Formula & Case & Theory & Remark & ΔE$_{ads}$ per adsorbate (mean, 1.1 nm^-2, negative = exothermic) [eV] \\
\hline
adlayer of chd on Rh(100) & 1.82 nm² cell, chd: 1,3-cyclohexadiene & r2SCAN+rVV10//rev-vdW-DF2 & not checked against measurements; at best metastable in rev-vdW-DF2 & -3.11 \\